First-principles data

[DFT-r2SCAN] TaC (space group Fm-3m), I migration by the interstitial mechanism, at rest I takes a site of C and pushes that atom out (remark: not checked against measurements; the small cell strains the interstitial, raising its energy; the small cell strains the saddle, raising its energy; a lower path may have been missed): migration barrier for diffusion in three dimensions (without zero-point energy) = 5.31 eV, migration barrier for diffusion in three dimensions (with zero-point energy) = 5.30 eV